First-principles data

Q: What does r2SCAN give for In3Al3SeSTe4 (Cm) (remark: doubtful: it includes the strain energy of another functional's geometry)?
A: The energy of mixing from In3Al3S2Te4 and In3Al3Se2Te4 in the Cm structure is 0.015 meV/atom.